First-principles data

We ran PBEsol on Au2Sc2Ba2Te5Se [Pm, monoclinic] and found that its ΔE_mix vs. P21/m BaScAuTe3 and P21/m BaScAuSe3 is 4.814 meV per atom.